Computed values

r2SCAN gives an O atom (bonded to 3 In and 1 Zn; 2.83 Å from the defect) at an O vacancy (charge +2; the missing O was bonded to 4 In; nearest metals In at 2.3 Å, In at 2.5 Å, In at 2.6 Å, In at 2.7 Å and Zn at 3.2 Å) in amorphous In-Zn oxide (In:Zn = 5:1) (remark: not checked against measurements; a learned potential made the glass; without the cell's charged background, about 0.2 eV higher per unit of positive charge; with the core hole its sign may differ) an initial-state O 1s binding-energy shift (relative to its element's mean in the defect-free film) of 0.41 eV and an initial-state O 1s binding-energy shift (relative to the same atom without the defect) of 0.07 eV.